First-principles data

Ti₄Sn (space group P2₁/m), (10-3) surface plane | r2SCAN meta-GGA | surface energy σ 1.6 J m⁻²
Be2Ge2As3P (space group C2), (111) surface | r2SCAN meta-GGA (remark: may be polar) | surface energy σ 1.1 J m⁻²
inverse Heusler Fe2CoSi (space group F-43m), (110) surface | r2SCAN meta-GGA | surface energy σ 2.3 J m⁻²
FeIr₃ (space group Pm-3m), (110) surface plane | r2SCAN meta-GGA | surface energy σ 2.7 J m⁻²
Sb₆O₁₃ (space group Cm), (110) surface plane | r2SCAN+rVV10 (remark: may be polar) | surface energy σ 1.1 J m⁻²
K₃SiTe₃ (space group C2/m), (010) surface plane | r2SCAN meta-GGA (remark: may be polar) | surface energy σ 0.4 J m⁻²
orthoferrite SmFeO₃, (120) surface plane | r2SCAN meta-GGA | surface energy σ 1.4 J m⁻²
Hf6TcFe5 (space group Immm), (123) surface, no spin | r2SCAN meta-GGA | surface energy σ 2.7 J m⁻²
MgTi4Co5 (space group P4/mmm), (105) surface | r2SCAN meta-GGA | surface energy σ 2.2 J m⁻²
BaRh₃Sn₂ (space group P6/mmm), (21-31) surface plane | r2SCAN meta-GGA | surface energy σ 1.2 J m⁻²
AgAlSnSe4 (space group I-4), (211) surface | r2SCAN+rVV10 | surface energy σ 0.6 J m⁻²
Ba₄S₃Cl (space group Cmmm), (130) surface plane | r2SCAN meta-GGA | surface energy σ 0.6 J m⁻²